compound, symmetry, system, functional, remark, result
Cs3ScF6 (tricesium hexafluoroscandate), No. 225, -, r²SCAN, doubtful: two programs disagree under PBEsol, median ħω of optical transitions 13.81 eV
Ga3AlPAs3, P3m1, +1% biaxial strain in the (10-10) plane, r²SCAN, -, me* 0.12 m_e
Ir-Co-Ag compound IrCo5Ag2, No. 38, uniaxial [001] strain of -0.5%, HISS, -, calculated energy gap 0.00 eV
W3S2Se2Te2, P3m1, at 0.5 GPa, r²SCAN+D3(BJ), -, volume 21.4 A^3/atom
pyrochlore-type lanthanum zirconium oxide, -, -, HSE, -, "calculated direct gap Eg,dir 5.663 eV"
tin rhenium sulfide SnReS4, No. 12, under 2 GPa, rVV10, -, density of states within about 0.2 eV of the Fermi energy 0.630 states/eV per atom; largest local magnetic moment (spin contribution) 0.000 μB
La2Rh2PdSn3, Amm2, -1% biaxial strain in the (001) plane, r²SCAN, -, volume 23.4 A^3/atom
Bi2In2Sb2Te9, C2/m, -, rev-vdW-DF2, -, E_form -0.20 eV/atom